{"compound": "LaAgGa₂", "space_group": "R-3m, No. 166", "method": "HSE03", "V/N [Å³ per atom]": 23}
{"compound": "Pd5GeP", "space_group": "P4/mmm", "method": "r2SCAN", "calculated density [g/cc]": 10.13, "mean distance to the closest neighbouring atom [Å]": 2.509, "lattice parameter along the a axis [Å]": 3.895, "c lattice constant [Å]": 6.871, "mean distance d_avg of the 12 nearest atoms from the Ge site [Å]": 2.785}
{"compound": "ScAuO₂", "space_group": "R-3m, No. 166", "method": "PBEsol", "low-frequency dielectric constant": 15}
{"compound": "RuRh7", "space_group": "Fm-3m", "method": "HSE06", "formation energy per atom [eV atom⁻¹]": 0.0}
{"compound": "K₃GaP₂O₈", "space_group": "C2/m, No. 12", "method": "MACE-MPA-0 (machine-learned potential)", "V/N [Å³ per atom]": 14}
{"compound": "Ni₂PdS₄", "space_group": "Cmmm, No. 65", "system": "at 6 GPa", "method": "optB88-vdW", "DOS within ~0.2 eV of E_F [states/eV per atom]": 0.558}
{"compound": "Cu2ZnSiSe2Te2", "space_group": "C2", "method": "LDA", "V/N [Å³ per atom]": 23}
{"compound": "La₆As₃PSe₂", "space_group": "C2, No. 5", "method": "SevenNet-0 (machine-learned potential)", "polycrystalline shear wave velocity [km/s]": 2.117, "Debye temperature from elastic wave velocities [K]": 230.1}
{"compound": "ordered YW₀.₅Mo₀.₅", "space_group": "P4mm, No. 99", "method": "LDA", "formation energy per atom [eV atom⁻¹]": 0.2}
{"compound": "MgZnCd₅Te₇", "space_group": "Cm, No. 8", "method": "PET-OMat-S (machine-learned potential)", "formation energy per atom [eV atom⁻¹]": -0.5}
{"compound": "ordered Hg₀.₅Zn₀.₅S", "space_group": "Pna2₁, No. 33", "system": "+2% biaxial strain in the (001) plane", "method": "PBEsol", "frequency of the lowest Γ-point optical mode (negative values denote imaginary frequencies) [cm⁻¹]": 31.26}
{"compound": "ZrNbV₂Ge₂", "space_group": "P4mm, No. 99", "method": "r2SCAN", "formation energy per atom [eV atom⁻¹]": -0.6}
{"compound": "Mn4Al3Si", "space_group": "P4/mmm", "system": "+0.75% biaxial strain in the (001) plane", "method": "LDA", "net magnetization [Bohr magnetons per atom]": 0.7}
{"compound": "Mg₂InPN₄", "space_group": "Pmn2₁, No. 31", "method": "r2SCAN+D4", "V/N [Å³ per atom]": 12}
{"compound": "CdGa2Se2", "space_group": "R-3m", "method": "r2SCAN", "directionally averaged hole effective mass (harmonic mean) [m₀]": 0.540, "G_H [GPa]": 9.70, "isotropic Young's modulus in the Voigt–Reuss–Hill (VRH) scheme [GPa]": 25.02, "Voigt-Reuss-Hill Poisson ratio ν_VRH": 0.290}
{"compound": "Al₃As₂P", "space_group": "Imm2, No. 44", "method": "PBEsol", "V/N [Å³ per atom]": 22}